Q: What does B3LYP-D4/C-PCM give for the second transition state in the aqueous cleavage of the Ge-S bond of Ge(OH)3-SGeH3 (a cluster model of sulfur-passivated germanium) by HF (3 further explicit waters, etchant at 1 mol/L, associative path; at this point: H transfer)?
A: The Ge(central)–S(leaving) bond length is 2.444 Å and the imaginary-mode frequency ν_i (magnitude) is 243 cm^-1.